Calculated properties

formula  symmetry  system  method  remark  result
BiAlO₃  -  (001)-cut slab, about 10 Å thick (on the ordered crystal's own axes), with La for the outermost Bi  PBEsol  -  EA 2.5 eV
antifluorite Mg₂C  -  -  PET-MAD-S 1.6 (machine-learned potential)  -  mean atomic volume 13 Å3/atom
SrMg₂Sn₂  Cmme, orthorhombic  aluminum-on-tin substitution (Al(Sn)) (4-fold site), 1 in 12  PBEsol  -  DOS within ~0.4 eV of E_F 0.225 states/eV per atom
Y₂OI₂  C2/m, monoclinic  -  r2SCAN-L  -  calculated energy gap 0.0 eV
TaVIr₂Ge₂  Pm, monoclinic  neutral iridium vacancy (Vac(Ir)) (site 6 of 8), 48-atom cell  HSE06  -  average outward movement of the atoms coordinating the defect site -0.128 Å; displacement d_max of the most displaced host atom 0.245 Å
Rh₃Al  I4/mmm, tetragonal  (100) surface, 7.6 Å film  BEEF-vdW  -  DOS within ~0.2 eV of E_F 1.115 states/eV per atom
ordered TiTa₀.₅Nb₀.₅Se₄  Cm, monoclinic  -  HSE06  doubtful: it includes the strain energy of another functional's geometry  heat of formation -0.8 eV atom⁻¹
AcCuF₆  R3̄m, rhombohedral  -  vdW-DF2  doubtful: it includes the strain energy of another functional's geometry  heat of formation -3.1 eV atom⁻¹